compound, symmetry, system, functional, result
hexagonal VMoP2, "P6_3/mmc, no. 194", on the lattice of MnMoP2, r²SCAN, bulk modulus 207 GPa
AlBN2, Pmm2, at 6 GPa, r²SCAN+rVV10, hole mass (harmonic mean over directions) 1.188 m_e